{"compound": "monoclinic PdVSe4", "space_group": "C2/m", "method": "r2SCAN+rVV10", "Pd 4d contribution to N(E_F) in states per eV per Pd atom": 0.12, "V 3d contribution to N(E_F) in states per eV per V atom": 0.79, "Se 4p contribution to N(E_F) in states per eV per Se atom": 0.29}
{"compound": "hexagonal ScGaAl", "space_group": "P-6m2", "method": "r2SCAN", "Sc 3d contribution to N(E_F) in states per eV per Sc atom": 0.68, "Ga 4s contribution to N(E_F) in states per eV per Ga atom": 0.020, "Ga 4p contribution to N(E_F) in states per eV per Ga atom": 0.18, "Al 3p contribution to N(E_F) in states per eV per Al atom": 0.17}
{"compound": "hexagonal Zr5Sn3Sb", "space_group": "P63/mcm", "method": "r2SCAN", "Zr 4d contribution to N(E_F) in states per eV per Zr atom": 0.60, "Sn 5s contribution to N(E_F) in states per eV per Sn atom": 0.004, "Sn 5p contribution to N(E_F) in states per eV per Sn atom": 0.082, "Sb 5s contribution to N(E_F) in states per eV per Sb atom": 0.009, "Sb 5p contribution to N(E_F) in states per eV per Sb atom": 0.15}
{"compound": "orthorhombic YAgO", "space_group": "Cmce", "method": "r2SCAN", "Ag 4d contribution to N(E_F) in states per eV per Ag atom": 0.045, "Y 4d contribution to N(E_F) in states per eV per Y atom": 0.38, "O 2p contribution to N(E_F) in states per eV per O atom": 0.055}